Formula & Symmetry & Case & Functional & Remark & Direct multiphonon electron capture cross-section at 300 K, charge state -2 [cm²] \\
\hline
β-Si3N4 & P63/m & O on N's site next to interstitial O, on the N site with 3 Si neighbours at a mean 1.74 Å, net spin 1 μB at charge -2 and 0 μB at charge -3 & DD-r2SCAN + one-dimensional multiphonon theory with HSE06 coupling & one charge is never the lowest (negative U); one vibration describes it poorly; the repulsion is overstated; depends on where the coupling is taken; such values missed their lab check badly, and real capture can be far faster & 1.4e-19 \\